Task: estimate the GGA-PBEsol result for the Ni$_{2}$AgCu$_{5}$ (110) surface (Pmm2, no. 25) (slab thickness = 4.2 Å).
Answer: density of states within about 0.2 eV of the Fermi energy 0.936 states/eV per atom

Q: What does LDA give for the (110) surface of Sc5RhAu4 (P4/mmm) (9.4 Å film) (remark: doubtful)?
A: The density of states within about 0.2 eV of the Fermi energy is 0.806 states/eV per atom.